Formula  Space group  System  Method  Remark  Result
gaseous GeCl2Br  -  name: bromodichlorogermyl radical  ωB97X-D3(BJ)  -  zero-point energy 0.097 eV
NbAs  I41md  free-standing 1.18 nm thick (001) film, 8 atomic layers, unlike faces with the top one Nb-terminated, with 8.3 N atoms/nm² adsorbed in an ordered layer on the top face, 300 K, current along the more conductive in-plane <100> axis  DFT-r2SCAN  not checked against measurements; for the clean film: magnetic here, unlike the bulk, perhaps spuriously  ballistic conductance relative to the clean film along the same crystal direction 1.43
initially bare monoclinic HfO2(-111), then modified (O replaced by 2 Cl: 0.8 per nm²)  -  recoil ejection of Cl from the surface, single recoil event of 6.731 eV, Cl knocked outward at 0° to the surface normal, starting 0.20 Å below the highest atom, 2 Cl-Hf bonds to the substrate, 1.31 nm² supercell at 0 K  r²SCAN molecular dynamics  the fragment may still share charge with the slab where its flight was stopped  upward displacement of the Cl atom at 8.86 fs 0.53 Å; upward displacement of the Cl atom at 18.65 fs 1.06 Å; upward displacement of the Cl atom at 27.64 fs 1.51 Å; upward displacement of the Cl atom at 39.58 fs 2.04 Å; upward displacement of the Cl atom at 52.81 fs 2.57 Å; upward displacement of the Cl atom at 64.81 fs 3.01 Å
Ir(acac)3 adsorbed on Al/Ir-terminated IrAl(110)  -  acac: acetylacetonate  r²SCAN+rVV10//rev-vdW-DF2  the same calculation in rev-vdW-DF2 missed its lab check on binding energies  ΔG_ads (harmonic approximation, 200 °C, 10 Pa) 0.15 eV; ΔG_ads (harmonic approximation, 300 °C, 10 Pa) 0.52 eV; ΔG_ads (harmonic approximation, 400 °C, 10 Pa) 0.88 eV
loss of OH from HfF2(OH) to give HfF2 in the gas phase  -  -  PBE0-D3(BJ)//ωB97X-D3(BJ)  not checked against measurements; the spin-orbit correction may lower a closed shell slightly too much  D_0 5.60 eV
gas-phase reaction TaF5 + H2 → TaHF4 + HF  -  -  r²SCAN-D4//PBE0-D3(BJ)  not checked against measurements  molar enthalpy of reaction, Δ_rH_m, at 298 K 172.9 kJ/mol
4H-SiC  P63mc  Ni on Si's site, 4H polytype, charge -1, spin 3/2, on the hexagonal site of Si, about C3v symmetry, nucleus: Ni with 4 C at 1.97 to 1.99 Å, part of the defect and with the most spin  DD-PBE0 on HSE06 geometries  not checked against measurements  ⁶¹Ni quadrupole coupling constant 1.23 MHz
monoclinic HfO2, space group P21/c, doped with indium (6.25% of cation sites) and containing 1.56% compensating oxygen vacancies  -  +2% biaxial strain relative to the polar phase's (001) plane, lowest-energy orientation for this phase, one Hf30In2O63 SQS cell  r²SCAN+rVV10  -  mean Bader charge on In atoms 2.00 e; mean Bader charge on Hf atoms 2.72 e; mean Bader charge on O atoms -1.36 e
monoclinic zirconium dioxide  -  N–Ge defect pair (N_{O}–Ge_{Zr}), charge -1, at a 4-fold site of O, C1 symmetry, atom: the defect's N, with 1 Ge, 3 Zr and 3 O as neighbours  DFT-r2SCAN  -  highest single-atom vibrational wavenumber with all other atoms frozen 668 cm-1; second-highest vibrational wavenumber from the single-atom partial Hessian (all other atoms frozen) 510 cm-1; Einstein wavenumber along the softest principal axis (all other atoms fixed) 416 cm-1
the gas-phase dissociation SiMe3(NH2) → SiMe2(NH2) + CH3  -  -  PBE0-D3(BJ)//ωB97X-D3(BJ)  not checked against measurements  D_0 3.73 eV
fluorinated (110)-oriented rutile TiO2 with surface F densities of 5.2 nm⁻² (terminal) and 5.2 nm⁻² (bridging)  -  surface Ti atom (bonded to F and 5 O; 1.8 Å below the surface's top heavy atom; one of 6 alike)  HSE06 ΔSCF on r²SCAN+rVV10 geometries  its lab check passed, but had no case like this; one of several forms of this termination; the surface is metastable, as it has a lower form; its calibration, in a metal, may not carry over; less sure for a transition metal in a compound  binding energy E_b of the titanium 2p3/2 level with respect to the vacuum level on a scale anchored to one measured peak 465.82 eV
a-InGaZnO4 obtained at a quenching rate of 3 K ps⁻¹  -  O atom (bonded to 3 In and 1 Zn; 3.29 Å from the defect) at an O vacancy holding two H (charge +2; as one H on metal and a hydroxyl; the missing O was bonded to 3 Ga; nearest metals Ga at 1.6 Å, Ga at 2.1 Å, Ga at 2.7 Å, Ga at 2.9 Å and In at 3.4 Å)  HSE06 on r²SCAN geometries  such values missed their lab check; a learned potential made the glass; includes a lasting rearrangement of the glass  ¹⁷O C_Q -2.00 MHz
Ca/Ti co-doped zinc-blende AlN (16.7% Ca and 16.7% Ti, as fractions of cation sites)  -  0 GPa, Al32Ca8Ti8N48 quasirandom supercell, single configuration  HSE06 on r²SCAN+rVV10 geometries  this method missed its lab check  calculated electronic band gap (counting any defect levels) 2.58 eV
a-In–Ga–Zn–O with cation ratio In:Ga:Zn = 2:1:2  -  In atom (with a share of the trapped electrons; neighbours O at 2.16, 2.17, 2.21 and 2.25 Å; nearest metal Zn at 2.62 Å; 2.85 Å from the defect) at interstitial H (charge -1; as a hydroxyl; nearest metals Zn at 2.4 Å, Zn at 2.4 Å, Zn at 2.6 Å, In at 2.9 Å and In at 3.0 Å)  HSE06 on r²SCAN geometries  such values missed their lab check, which had only other elements; a learned potential made the glass; it may ionize in a larger cell; metals trap two of the electrons, and in HSE06 such forms are almost never as stable as charge +1; includes a lasting rearrangement of the glass  ¹¹⁵In NMR quadrupolar coupling parameter C_Q -219 MHz; asymmetry η_Q of the quadrupole coupling tensor 0.53
silicon-I  -  substitutional Te impurity (Te_{Si}), charge +1, spin 1/2, about Td symmetry, nucleus: Si with 4 Si at 2.35 to 2.36 Å, 3.64 Å from the atom with the most spin, mean of 12 alike  DFT-HSE06  probably depends on the cell's size; sensitive to the k-mesh; the isotropic part lacks core polarization  smallest-magnitude principal value of the ²⁹Si hyperfine tensor -5.22 MHz; ²⁹Si A-tensor principal component of second-largest magnitude -5.79 MHz; largest-magnitude principal component of A(²⁹Si) -6.38 MHz
gaseous GaF2  -  name: gallium difluoride  CCSD(T)//ωB97X-D3(BJ)  not checked against measurements  ionization energy without geometry relaxation 10.44 eV; adiabatic IP 9.23 eV; E(neutral) − E(anion) with both at the neutral equilibrium geometry 2.50 eV; EA_adiab 2.90 eV; vertical electron detachment energy of the anion 3.39 eV
hexagonal ZrB2 (zirconium diboride)  P6/mmm  Ni diffusing by the vacancy mechanism, occupying the Zr lattice site, associated with a missing Zr atom  PBEsol on r²SCAN geometries  not checked against measurements; may not be converged with the cell's size  vacancy–solute binding energy, positive for attraction -0.10 eV
polar orthorhombic Hf0.5Zr0.5O2 (space group 29) with a cation-site Ce fraction of 12.5%  -  zero stress, single Hf14Zr14Ce4O64 SQS, homogeneous polarization switching via Pbcm, O ions crossing the cation planes  DFT (LDA)  not checked against measurements  ΔE_sw (switching barrier) 146.7 meV per formula unit; ΔE between final and initial polarization states, E_final − E_initial, with dopants kept on their original sites 0.1 meV per formula unit; spontaneous polarisation along c, taken as half the switched charge 71.4 μC/cm2
cubic RuAl (ruthenium aluminide)  Pm-3m  Cu diffusing by the vacancy mechanism, substitutional on the Al site, paired with an Al vacancy, chemical potentials limited by the elemental phases or spontaneous vacancy formation, competing compounds neglected  optB86b-vdW on r²SCAN geometries  the same calculation in r2SCAN missed its lab check; a structure wasn't relaxed in its final electronic state; an upper bound; the vacancy wasn't relaxed in its final electronic state; diffusion in real samples may be far faster  activation energy for diffusion including vacancy formation in the ruthenium-rich limit 5.33 eV; activation energy for diffusion including vacancy formation in the aluminum-rich limit 6.59 eV
α-cristobalite SiO2(101) with 4.9 single silanols per nm²  -  C atom (in a molecule with no bond to the surface; bonded to H, 2 C and Ru; one of 10 alike) of intact adsorbed RuCp2, coverage 0.61 per nm²  r²SCAN ΔSCF on r²SCAN+rVV10 geometries  not checked against measurements  core-level C 1s binding-energy shift (relative to C bonded to H, 2 C and Ru in gaseous RuCp2) 0.14 eV; initial-state part of the C 1s shift (relative to C bonded to H, 2 C and Ru in gaseous RuCp2) 0.68 eV; final-state (screening) part of the C 1s shift (relative to C bonded to H, 2 C and Ru in gaseous RuCp2) -0.54 eV
the gas-phase dissociative electron attachment e⁻ + BH2(NEt2) → BH(NEt2)⁻ + H  -  -  ωB97M-V//ωB97X-D3(BJ)  not checked against measurements  thermodynamic threshold energy at 0 K 4.58 eV
monoclinic InAl7N8  Cm  Hf atom occupying an Al lattice site (Hf_{Al}), ordered alloy, 4-fold N-coordinated 4b site, mean host bond length 1.89 Å, pure-element chemical potentials  r²SCAN with HSE06 band edges  a lower state may be missing; not checked against measurements  defect formation enthalpy with the Fermi energy at midgap 0.03 eV; favored charge state for the Fermi level at the gap center 1 e
the gas-phase dissociative ionization e⁻ + HfHF2 → HfHF⁺ + F + 2 e⁻  -  -  B2GP-PLYP-D3(BJ)//ωB97X-D3(BJ)  not checked against measurements  thermodynamic threshold energy at 0 K 14.19 eV
gas-phase reaction Hf(CH3O)(MeCp)2(CH3) + Si(OH)(NH2)3 → Hf(OSi(NH2)3)(CH3O)(MeCp)2 + CH4  -  second reactant: a molecular model of a silanol on nitride; surface modeled: silicon nitride  ωB97M-V//ωB97X-D3(BJ)  -  Eckart tunnelling correction κ for the highest-energy TS at 100 °C 1.2; Eckart tunnelling correction κ for the highest-energy TS at 200 °C 1.1; Eckart tunnelling correction κ for the highest-energy TS at 300 °C 1.1; Eckart tunnelling correction κ for the highest-energy TS at 400 °C 1.1